{"formula": "a-SiO₂ (4.1 OH/nm²)", "case": "band of the antisymmetric C-H stretch of CH2 bonded to two C (mixed with the antisymmetric C-H stretch of CH2 bonded to C and Si; one mode per cell) at the reacting site after the step O-H* + Si(nPr)Cl3 → O-Si(nPr)Cl2* + HCl, 1.5 nm² cell", "xc": "r²SCAN+rVV10", "remark": "one small patch, and a learned potential made the glass; the product may have lower forms", "average length of the stretching bonds [angstrom]": 1.096, "longitudinal interatomic force constant (Cartesian IFC) of the bond [eV/Å²]": 28.9, "relative contribution of the named vibration to the band [%]": 65}
{"formula": "otherwise H-covered Si(110)", "case": "band of the antisymmetric C-H stretch of CH3 bonded to Si (2 modes per cell) at the reacting site before the step SiH2CH3* → SiH* + CH4(g) (at two bonded surface atoms (Si-SiH2CH3 and Si-H)), 1.3 nm² cell", "xc": "rev-vdW-DF2", "average length of the stretching bonds [angstrom]": 1.102}
{"formula": "(0001)-oriented β-Si₃N₄ with 6.0 NH₂ and 6.0 NH surface species per nm²", "case": "band of the antisymmetric N-H stretch of weakly hydrogen-bonded NH2 bonded to Si (5 modes per cell) at the reacting site after the step N-H* + MoCl5 → N-MoCl4* + HCl, 1.5 nm² cell", "xc": "r²SCAN+rVV10", "remark": "the product may have lower forms", "average length of the stretching bonds [angstrom]": 1.010, "longitudinal interatomic force constant (Cartesian IFC) of the bond [eV/Å²]": 42.2, "hydrogen-bond length from H to Cl or N [Å]": 2.48}